1. InGaCrAlO6 (space group R3, no. 146): r²SCAN Poisson's ratio (Hill average) 0.284, longitudinal speed of sound in a polycrystal 7.825 km/s, transverse speed of sound in a polycrystal 4.294 km/s, elastic Debye temperature 661.5 K
2. MnPd5Bi (space group P4/mmm, no. 123): OFR2 density of states within about 0.4 eV of the Fermi level 0.476 states/eV per atom, spin polarisation near the Fermi level 16.87 %, largest spin moment on one atom 4.001 μB
3. YTlP2Se6 (space group P21, no. 4), Cl incorporated on the Se sublattice (ClSe) (site 6 of 6), 8.33% Cl substitution: r²SCAN lattice constant a 6.743 Å, lattice constant b 7.503 Å, lattice constant c 10.63 Å, mean distance from the doped site to its nearest neighbour 2.737 Å, change in volume per atom -0.538 %
4. Ti2Ni2Ga (space group P4/mbm, no. 127), neutral antisite Ga on the Ti sublattice (GaTi), 30-atom cell, chemical potentials of the pure elements: PET-OMat-S (machine-learned potential) formation energy 0.7 eV
5. La2PAs (space group R-3m, no. 166): PET-OMat-S (machine-learned potential) formation energy -1.6 eV/atom
6. MgBePb2P4 (space group I-4, no. 82): GGA-PBEsol shear modulus (Hill average) 29.96 GPa, Young's modulus (Hill average) 77.25 GPa, elastic constant C11 82.84 GPa, elastic constant C12 49.15 GPa, elastic constant C13 47.46 GPa, elastic constant C33 96.34 GPa
7. Li2PdBr6 (space group P-31m), sheet, 4 layers: HSEsol electron affinity 5.7 eV
8. Y2CuAl3(11-20) slab (space group P3m1, no. 156), thickness t = 8.9 Å: HSE (remark: doubtful: it includes the strain energy of another functional's geometry) surface energy 1.4 J/m2